First-principles data

formula & symmetry & case & method & remark & result \\
\hline
YAgSn2S4 & P2/m & uniaxial strain ε = +2% along [001] & r2SCAN & without LO-TO splitting & top zone-centre optical mode 279 cm-1 \\
V2Cr2Mo & Amm2 & - & MACE-MPA-0 (machine-learned potential) & - & shear sound speed (polycrystalline) 3.400 km/s; Debye temperature derived from elastic moduli 481.3 K \\
BaSrCaFeO6 & F-43m & - & vdW-DF-cx & - & magnetic moment per atom 0.40 μB per atom \\
Co2PtPd & P4/mmm & - & r2SCAN & - & near-Fermi-level density of states (DOS, window half-width ≈ 0.2 eV) 0.753 states/eV per atom; average electron speed at the Fermi level 3.972 10⁵ m/s; spin polarization around the Fermi energy -62.17 %; largest local spin magnetic moment μ_spin 2.215 μB \\